crystal, space group, case, method, remark, average volume per atom [Å³/atom]
Ir2CuAl, No. 225, -, LDA, -, 12.8
MnV2S4, P-1, -, PBEsol, not the ground state; doubtful, 14.4
SrCu2O2, No. 141, uniaxial strain ε = +2% along [001], optB86b-vdW, -, 14.7
SrMgO2, No. 123, -, rigid-ion Morse (force field), -, 14.0